compound & system & method & result \\
\hline
molybdenum trioxide & 2D sheet & HSE & computed smallest direct gap 4.208 eV \\
S1 Se1 Sn1 & 2D sheet & GGA-PBEsol & lowest optical phonon at the zone centre (negative if imaginary) 133.7 cm⁻¹ \\